Tricarbonyl(trimethylenemethane)ruthenium adsorbed on a full inhibitor layer of bis(dimethylamino)dimethylsilane (bound by SiMe2(NMe2)2 + H* → SiC4H12N* + C2H7N; 2.0 per nm²), less one molecule per cell, on amorphous TiO2 with 4.1 OH per nm² (1.46 nm² cell, gas at 10 Pa) was studied in transition-state theory on optB88-vdW//r²SCAN+rVV10 (remark: not checked against measurements; one patch of a glass that a learned potential made; with estimated vibrations), where its log10 of the equilibrium fractional coverage by the intact molecule, ignoring reactions (250 °C) equals -5.4.
Within rev-vdW-DF2, S/Cu(110) (S coverage 1.8 atoms/nm², lowest-energy site) is found to have a largest displacement of a host atom of 0.15 Å and a strain energy of the host lattice of 0.14 eV.
Within harmonic transition-state theory on RPBE//rev-vdW-DF2, the decomposition of surface-bound PF2 to surface-bound PF and fluorine adatom on Ir(111) is found to have a log10 of the forward rate constant in s⁻¹ (200 °C) of 1.5, a log10 of the forward rate constant in s⁻¹ (300 °C) of 3.5, a log10 of the forward rate constant in s⁻¹ (400 °C) of 4.9 and a log10 of the backward rate constant in s⁻¹ (300 °C, per site at unit coverages) of 8.4.
Within PBEsol on HSE06 geometries, substitutional In in Si (charge 0, spin 1/2, about Cs symmetry, nucleus: Si with 4 Si at 2.35 to 2.36 Å, 6.14 Å from the atom with the most spin, mean of 2 alike) (remark: the cell is far too small for this state) is found to have a net spin on the atom (in its Voronoi cell) of 0.017 electrons.
solid Zr(C9H18N2O)2 (C9H18N2O has SMILES CC1(C)C[N-]CCOCC[N-]C1) (molecular crystal, space group P21/c, 4 formula units per primitive cell) was studied in r²SCAN-D4//rev-vdW-DF2 (remark: the same calculation in rev-vdW-DF2 missed its lab check on differences between like compounds), where its static sublimation energy (no vibrations) equals 128.1 kJ/mol, its sublimation enthalpy at 298 K (estimated as the static energy minus 2RT) equals 123.1 kJ/mol and its D4 dispersion part of the static sublimation energy equals 86.2 kJ/mol.
O in-diffusion at Si-terminated NiSi2(111) (O areal density 2.0 nm⁻², from the energetically preferred site in the top 2.58 Å to that 2.58–5.16 Å below the surface) was studied in rev-vdW-DF2 + harmonic transition-state theory (remark: not checked against measurements), where its log10 of the rate constant in s⁻¹ (200 °C) equals 0.8, its log10 of the rate constant in s⁻¹ (300 °C) equals 2.9 and its log10 of the rate constant in s⁻¹ (400 °C) equals 4.4.
Within scalar-relativistic r²SCAN, the isolated neutral Zr–I diatomic system (most stable electronic state found) is found to have a highest occupied orbital energy (1.4 Å apart) of -3.60 eV, a highest occupied orbital energy (1.5 Å apart) of -3.69 eV, a highest occupied orbital energy (1.6 Å apart) of -3.52 eV, a highest occupied orbital energy (1.8 Å apart) of -3.33 eV, a highest occupied orbital energy (2 Å apart) of -3.33 eV and a highest occupied orbital energy (2.2 Å apart) of -3.48 eV.
Within rev-vdW-DF2//r²SCAN+rVV10, initially unpassivated, dimerized germanium (100) in the buckled p(2×2) structure, after adsorbing 12.5 oxygen atoms per nm² (1.28 nm^2 surface supercell) (remark: a rebuilt layer, which a real surface needn't reach; r2SCAN+rVV10 missed its lab check on level shifts) is found to have a shift of the vacuum level from the unmodified surface (against the potential deep in the slab) of 0.16 eV.
La,Ce-codoped m-HfO2 (P21/c), 6.25% La and 3.12% Ce per cation site, compensating V_O on 1.56% of O sites (unstressed, disorder represented by a single Hf29La2CeO63 quasirandom cell) was studied in r²SCAN+rVV10, where its effective coordination number of La equals 6.6, its mean bond length of La equals 2.377 Å, its effective coordination number of Hf equals 6.6, its mean bond length of Hf equals 2.128 Å, its effective coordination number of Ce equals 6.3 and its mean bond length of Ce equals 2.265 Å.
Within ωB97M(2)//PBE0-D3(BJ), the gas-phase reaction BiH2(nPr) → BiH2 + nPr (remark: not checked against measurements) is found to have a bond dissociation enthalpy at 298 K of 200.1 kJ/mol.
An N atom (bonded to 2 H and N, and to Al of the surface) of intact adsorbed N2H4 on amorphous Al2O3 surface at a coverage of 7.2 OH per nm² (adsorbed at a surface density of 0.90 × 10¹⁴ per cm²) was studied in PBEsol ΔSCF on r²SCAN+rVV10 geometries (remark: not checked against measurements; one small patch, and a learned potential made the glass; the surface is metastable, as it has a lower form), where its core-level N 1s binding-energy shift (relative to N bonded to 2 H and N in gaseous N2H4) equals 1.02 eV.
A Ga atom (in C2H6Ga; bonded to 2 C, and to 2 O of the surface) of reacted GaMe3 (split into C2H6Ga (on O) and CH3 (on Ga)) on amorphous InGaZnO4 surface at a coverage of 6.9 OH per nm² (adsorbed at a surface density of 0.86 × 10¹⁴ per cm²) was studied in HSE06 ΔSCF on r²SCAN+rVV10 geometries (remark: its lab check passed, but had no case like this; one small patch, and a learned potential made the glass; the surface is metastable, as it has a lower form; other products may be lower), where its core-level Ga 2p3/2 binding-energy shift (relative to the substrate's own line) equals -0.02 eV.
an extra Na atom in porous organosilicate glass (SiCOH) with two methyl groups to three Si (charge 0, mean over cells) was studied in HSE06 on r²SCAN geometries (remark: not checked against measurements; the glass is a bond-switching model), where its barrier to migrate 10 Å from its lowest site equals 0.21 eV.
Gd incorporated on the Si sublattice in α-quartz SiO2 (space group #154) was studied in DD-RSH-CAM (remark: a charge may not be stable; this method missed its lab check on levels), where its zero phonon line (electron capture at charge 0) equals 7.14 eV, its relaxation energy (electron capture at charge 0) equals 1.62 eV, its mean phonon energy (electron capture at charge 0) equals 88 meV, its lower bound on the Huang Rhys factor (electron capture at charge 0) equals 18.4, its classical barrier to nonradiative capture (electron capture at charge 0) equals 4.72 eV and its emission peak if radiative (electron capture at charge 0) equals 5.53 eV.
Within r²SCAN, a Zn atom (bonded to 3 O; 3.09 Å from the defect) at an O vacancy holding one H (charge -1; as H on metal; the missing O was bonded to 1 In, 1 Ga and 2 Zn; nearest metals Zn at 2.1 Å, In at 2.3 Å, Zn at 2.3 Å, Ga at 2.5 Å and Ga at 3.4 Å) in amorphous In-Ga-Zn oxide (In:Ga:Zn = 1:1:2) (remark: such values missed their lab check; a learned potential made the glass; metals trap two of the electrons, and in HSE06 such forms are almost never as stable as charge +1; includes a lasting rearrangement of the glass) is found to have a quadrupole coupling C_Q of ⁶⁷Zn of 53.3 MHz and a field-gradient asymmetry η of 0.29.
Within LDA, polar orthorhombic (Pca21) Hf0.5Zr0.5O2 with Ce on 3.12% of the cation sites (stress-free, one quasi-random Zr16Hf15CeO64 cell, uniform polarization reversal with the polar and spacer layers swapping roles) (remark: not checked against measurements) is found to have an energy of the reversed state relative to the start, with the dopants left in place of -0.5 meV per formula unit and a spontaneous polarization (half the charge switched along c) of 55.2 μC/cm².
One HCl molecule in amorphous Si40O40N18C10H14 cell representing SiOCN with 11 at.% H (one amorphous cell, at the diffusion path's bottleneck, nearest atom 1.96 Å from its center in the gas-free matrix, minimum penetrant–matrix distance H–O 2.07 Å) was studied in transition-state theory on r²SCAN+rVV10 (remark: not checked against measurements; the glass is a bond-switching model; for the intact gas, which may also react with the glass; uncertain by an order of magnitude or more; a real film may be far more permeable), where its log10 of the permeability in mol/(m s Pa) (that cell's, dilute gas, 200 °C) equals -17.2 and its log10 of the permeability in mol/(m s Pa) (that cell's, dilute gas, 400 °C) equals -16.5.
Within r²SCAN, P63mc ZnO containing 2.6×10²¹ cm⁻³ of Hf_Zn substitutional defects (6.25% of Zn sites) (periodic dopants in the neutral charge state, lattice vectors of the r2SCAN-relaxed undoped host, spin-orbit effects omitted) (remark: not checked against measurements) is found to have a shift on doping of the lowest level into which the valence band edge splits of -0.626 eV, a spectral weight of the lowest level into which the valence band edge splits of 10 %, a shift on doping of the second-lowest level into which the valence band edge splits of 0.042 eV and a spectral weight of the second-lowest level into which the valence band edge splits of 67 %.
A free-standing [100] nanowire (d = 0.65 nm) of Al3Ti (space group #139) (D022 structure, 8 atoms per repeat, as Al6Ti2) was studied in r²SCAN (remark: this method missed its lab check on elements' work functions; magnetic here, unlike the bulk, perhaps spuriously), where its work function equals 4.11 eV.
dissociative electron attachment to gas-phase VCl3I yielding Cl⁻ and VCl2I was studied in ωB97M-V//ωB97X-D3(BJ) (remark: not checked against measurements; unsure, as CCSD(T) disagrees), where its thermochemical threshold energy at 0 K equals -0.73 eV.
the isolated neutral Pd–Ir diatomic system (interaction energy as a fraction of the bare internuclear repulsion, lowest state identified) was studied in scalar-relativistic r²SCAN (remark: not checked against measurements), where its screening function (0.4 Å apart) equals 0.0622, its screening function (0.45 Å apart) equals 0.0485, its screening function (0.5 Å apart) equals 0.0383, its screening function (0.6 Å apart) equals 0.0250, its screening function (0.7 Å apart) equals 0.0167 and its screening function (0.8 Å apart) equals 0.0111.
H interstitial close to the Si(001)/Si3N4 interface (0.5 Å into the Si from interface 1, bonded to 1 N at charge +1, bonded to 1 Si at charge -1) was studied in HSE06 (remark: one site in one model; a metastable level; the H stays a proton, with its electrons on the stack's own atoms; its depth differs with its charge; this method missed its lab check; includes rebonding), where its mass-weighted displacement ΔQ between the charge states (0/-1) equals 9.0 amu^½ Å.
A free-standing [111] nanowire (d = 0.98 nm) of Ta (space group #229) (12-atom repeat unit) was studied in PBEsol on rescaled r²SCAN geometries (remark: functionals differ widely on its moments), where its largest atomic magnetic moment equals 0.00 μB.
LuGe2 (space group #63) (crystal structure from r2SCAN, cell edges c, a, b in order of increasing length) was studied in r²SCAN + SOC + Boltzmann transport with a constant mean free path (remark: not checked against measurements), where its transverse orbital magnetoresistance Δρ/ρ (averaged over three axes, with field times mean free path at 100 T nm) equals 1.9 %, its transverse orbital magnetoresistance Δρ/ρ (averaged over three axes, with field times mean free path at 1000 T nm) equals 47 %, its longitudinal orbital magnetoresistance Δρ/ρ (averaged over three axes, with field times mean free path at 100 T nm) equals 0.87 % and its longitudinal orbital magnetoresistance Δρ/ρ (averaged over three axes, with field times mean free path at 1000 T nm) equals 19 %.
Within r²SCAN, a pair of H atoms occupying interstitial sites in Ru (space group #194) (pair at 4.25 Å in a cell of 96 lattice sites, no bridging host atoms, 6 Ru in the first shell of each H) (remark: not checked against measurements) is found to have a binding energy (positive if they attract) of 0.006 eV.
Within r²SCAN ΔSCF, an In atom (neighbours O at 2.07, 2.08, 2.11, 2.20, 2.27 and 2.35 Å; nearest metal In at 3.03 Å; 3.05 Å from the defect) at interstitial H (charge +1; as a hydroxyl; nearest metals In at 2.7 Å, In at 2.8 Å, In at 2.9 Å, In at 2.9 Å and In at 3.0 Å) in amorphous multicomponent oxide with In, Ga and Zn cations in a mole ratio of 2:3:1 (remark: not checked against measurements; a learned potential made the glass; without the cell's charged background, about 0.2 eV higher per unit of positive charge) is found to have a core-level In 3d binding-energy shift (relative to its element's mean in the defect-free film) of 0.07 eV.
the gas-phase reaction CdI2 → CdI + I was studied in PBE0-D3(BJ), where its Cd-I distance to the leaving ligand in the reactant equals 2.579 Å, its total Wiberg-Mayer bond order to the leaving ligand equals 0.57, its relaxed force constant of the bond that breaks equals 164 N/m, its Bader charge on the leaving ligand in the reactant equals -0.39 e and its electronic dissociation energy to unrelaxed fragments equals 312 kJ/mol.
Within r²SCAN+rVV10, the band of the wag of CH2 bonded to C and S (mixed with the rock of CH3 bonded to C; one mode per cell) at the reacting site after the step EtSH → SEt* + H* (EtSH dissociates at a bond to H) on clean (110) surface of molybdenum (supercell cross-section 1.1 nm²) (remark: not checked against measurements; the product may have lower forms) is found to have an infrared intensity (per cell, field normal to the surface) of 7.5 km/mol.
Within HISS, Cr incorporated on the Hf sublattice in monoclinic HfO2 (total spin moment of 2 μB in the +2 charge state and 1 μB in the +1 charge state) (remark: the same atoms are lower as another defect) is found to have a mass-weighted displacement ΔQ between the charge states (+2/+1) of 3.84 amu^½ Å and a largest displacement of an atom between the charge states (+2/+1) of 0.27 Å.
Within harmonic transition-state theory on RPBE//rev-vdW-DF2, the reaction Ti(CH3)(Cp)* → Ti(CH3)* + (Cp)* on N/Ti-terminated TiN(100) (remark: only an estimate, as no saddle converged) is found to have a log10 of the forward rate constant in s⁻¹ (200 °C) of -14.4, a log10 of the forward rate constant in s⁻¹ (300 °C) of -9.6, a log10 of the forward rate constant in s⁻¹ (400 °C) of -6.1 and a log10 of the backward rate constant in s⁻¹ (300 °C, per site at unit coverages) of 8.0.
Within HSE06 (relaxed in HSE06) + transition-state theory with r²SCAN prefactors, missing oxygen atom in the amorphous Ga2O3 network (180-atom cell, configuration 3) (remark: a learned potential made the glass; not checked against measurements) is found to have a log10 of the defect's diffusivity in cm²/s (charge +2, at 100 °C) of -23.5, a log10 of the defect's diffusivity in cm²/s (charge +2, at 200 °C) of -19.0, a log10 of the defect's diffusivity in cm²/s (charge +2, at 300 °C) of -16.0 and a log10 of the defect's diffusivity in cm²/s (charge +2, at 400 °C) of -13.9.
Within r²SCAN, a Zn atom (bonded to 4 O at 1.94 to 2.07 Å) in amorphous multicomponent oxide with In, Ga and Zn cations in a mole ratio of 5:1:6 (pristine structure from quench run 3) (remark: such values missed their lab check; a learned potential made the glass) is found to have a quadrupole coupling C_Q of ⁶⁷Zn of 15.4 MHz and a field-gradient asymmetry η of 0.59.